Computed values

## (001) B20 PdGa surface, 12.2 Å thick film
r2SCAN results
surface energy γ: 1.2 J/m^2

## (010) monoclinic Ag₂HgGeS₃Te surface (Cm, No. 8), 8.0 Å thick film
HSE06 results
surface energy γ: 0.2 J/m^2

## (101̄0) trigonal Mn₃Rh₂Pt surface (P3̄m1, No. 164), 7.4 Å thick film
vdW-DF2 results
remark: doubtful: it includes the strain energy of another functional's geometry
surface energy γ: 1.7 J/m^2

## (100) tetragonal YTi₂Co₂ surface (I4/mmm, No. 139), 16.4 Å thick film
PBEsol results
surface energy γ: 2.0 J/m^2

## (110) orthorhombic RbIO₃ surface (Pmn2₁, No. 31), 10.9 Å thick film
MS1 results
remark: doubtful: it includes the strain energy of another functional's geometry
surface energy γ: 0.2 J/m^2

## (010) monoclinic La₆P₅S surface (C2/m, No. 12), 6.3 Å thick film
MACE-MPA-0 (machine-learned potential) results
surface energy γ: 1.3 J/m^2

## (001) orthorhombic LaYO₃ surface (Pnma, No. 62), 5.8 Å thick film
r2SCAN+D3(BJ)-ATM results
surface energy γ: 1.4 J/m^2

## (110) cubic ScAuZnIn surface (F4̄3m, No. 216), 7.0 Å thick film
PBEsol results
surface energy γ: 1.1 J/m^2

## CrCuAl (P4/nmm), (001) surface, 8.4 Å film
PBEsol results
surface energy γ: 2.0 J/m^2

## (112̄0) trigonal Cs₃RbNa₂As₂ surface (P3m1, No. 156), 5.4 Å thick film
WC results
remark: doubtful: it includes the strain energy of another functional's geometry
surface energy γ: 0.3 J/m^2

## (112̄0) trigonal Co₄PdNi surface (P3m1, No. 156), 7.6 Å thick film
PET-OMat-S (machine-learned potential) results
surface energy γ: 2.1 J/m^2

## (101̄1) trigonal SrAg₂Te₂ surface (P3̄m1, No. 164), 7.1 Å thick film
PBEsol results
surface energy γ: 0.2 J/m^2

## (110) tetragonal Mg₅Ni surface (P4/mmm, No. 123), 6.6 Å thick film
r2SCAN+rVV10 results
surface energy γ: 1.0 J/m^2

## (010) orthorhombic PdZn₅ surface (Amm2, No. 38), 7.0 Å thick film
PBEsol results
surface energy γ: 1.2 J/m^2

## (101) tetragonal MoCr₄ surface (I4/m, No. 87), 10.6 Å thick film
r2SCAN results
surface energy γ: 3.6 J/m^2

## (112̄0) trigonal NaLiZnTe₂ surface (P3m1, No. 156), 6.6 Å thick film
r2SCAN results
surface energy γ: 0.3 J/m^2